First-principles data

SrSb2Sc2O7 (No. 155) / r2SCAN+D3(BJ) / lowest optical phonon at the zone centre (negative if imaginary) 32.85 cm⁻¹ / mean electronic relative permittivity 3.475 / long-wavelength refractive index (mean over directions) 1.864 / birefringence (extraordinary less ordinary index) -0.115
Ta2Nb2AsP3 (No. 25) / PET-OMat-S (machine-learned potential) / lowest optical phonon at the zone centre (negative if imaginary) 73.95 cm⁻¹
Ta3In (No. 123), (100) biaxial strain, ε = +2.4% / rev-vdW-DF2 / lowest optical phonon at the zone centre (negative if imaginary) 98.07 cm⁻¹
YGe3 (No. 63), (010) biaxial strain, ε = +2.4% / rev-vdW-DF2 / lowest optical phonon at the zone centre (negative if imaginary) 36.99 cm⁻¹